According to HSE06+D3(BJ)-ATM, a sheet of HfSe2 (two layers, parallel, Se over Se) has a theoretical band gap of 1.07 eV.

At the B3PW91 level, PbSnSTe (No. 160) shows a theoretical band gap of 0.96 eV.